tetragonal CaNbNO2 (P4mm) by HSE06 => volume 14 Å³ per atom